| Formula | Symmetry | Functional | Shear modulus μ [GPa] | E [GPa] |
|---|---|---|---|---|
| YNiPt | P6$_3$/mmc | r2SCAN | 37 | 100 |
| Ce2(CN2)N2 | P-3m1 | r2SCAN+rVV10 | 20 | 56 |